[r²SCAN on HSE06 geometries] alpha-Al2O3 in R-3c, O self-interstitial paired with Hf at the Al position (O_i–Hf_Al), charge 0, spin 1/2, about C1 symmetry, nucleus: O with 4 Al at 1.86 to 1.98 Å, 2.27 Å from the atom with the most spin (remark: this charge is never the stable one; in a test radical the isotropic part was over 25% off the all-electron value): ¹⁷O A_iso = -23.9 MHz, anisotropic ¹⁷O hyperfine coupling constant b (A∥ = a + 2b) = -7.37 MHz
[PBEsol on HSE06 geometries] m-HfO2, interstitial Cu paired with Ba at the Hf position (Cu_i–Ba_Hf), charge +1, spin 1, about C1 symmetry, nucleus: O with 1 Cu at 1.93 Å and 3 Hf at 2.12 to 2.19 Å, 1.93 Å from the atom with the most spin: ¹⁷O A_iso = -14.4 MHz, anisotropic ¹⁷O hyperfine coupling constant b (A∥ = a + 2b) = -10.1 MHz, ¹⁷O quadrupole coupling constant = -3.55 MHz, Voronoi spin population of the atom = 0.120 electrons
[HSE] monoclinic ZrO2 in P21/c, Ge on Zr's site next to Ti on Zr's site, charge +1, spin 1/2, about C1 symmetry, nucleus: O with 3 Zr at 2.06 to 2.16 Å, 2.78 Å from the atom with the most spin (remark: a lower, rearranged state exists): ¹⁷O A_iso = -4.85 MHz, anisotropic ¹⁷O hyperfine coupling constant b (A∥ = a + 2b) = -4.88 MHz, ¹⁷O quadrupole coupling constant = -0.56 MHz, EFG asymmetry (V_xx − V_yy)/V_zz = 0.29, Voronoi spin population of the atom = 0.027 electrons, net s-electron spin within the atom's projector augmented-wave sphere = 0.001 electrons